We ran HSE06-D3(BJ)//r2SCAN+rVV10 with a ωB97M-V cluster correction on the reaction O-TaCl4* + H2 → O-TaHCl3* + HCl (co-reactant's ligand exchange; following O-H* + TaCl5 → O-TaCl4* + HCl; the grafted Ta is bonded to one O and one OH of the surface) on SiO₂(101) (α-cristobalite, 4.9 single silanols/nm²) (calculated in a cell of 1.63 square nanometers) (remark: r2SCAN+rVV10 missed its lab check on barriers) and found that its activation energy from the adsorbed state is 1.39 eV, its energy of the activated complex with the isolated reactants taken as zero is 1.29 eV, its ΔE‡_rev (adsorbed products → TS) is 0.34 eV and its overall kinetic barrier (largest E_later − E_earlier over all pairs of states, counting desorption) is 1.39 eV.

We ran HSE06-D3(BJ)//r2SCAN+rVV10 on the reaction GeH3C4H9(g) → GeH2C4H9* + H* (dissociative adsorption) at neighbouring atoms of two dimers in one row (bare Ge and bare Ge) on clean Ge(001)-2×1 (2.56 nm² cell) (remark: r2SCAN+rVV10 missed its lab check on barriers; a state with two lone dangling bonds may have a lower, spin-polarized form) and found that its activation energy from the adsorbed state is 0.66 eV, its ΔE‡ measured from the infinitely separated reactants is -0.21 eV, its reverse barrier is 1.65 eV and its overall activation energy, largest rise from any state to a later one is 0.66 eV.

We ran HSE06-D3(BJ)//r2SCAN+rVV10 with a ωB97M-V cluster correction on the reaction SiH2CH3* + H* → SiH2* + CH4(g) (elimination from an adsorbed fragment; the group's CH3 leaves with the other site's H) at two neighbouring rebonded atoms at a step's foot (Si-SiH2CH3 and Si-H) on stepped Si(001)-(2×1) with rebonded SB steps, H-terminated except at the reaction site (cell cross-section 4.73 nm² parallel to the surface) (remark: not checked against measurements) and found that its Ea (relative to the path's starting point) is 3.12 eV.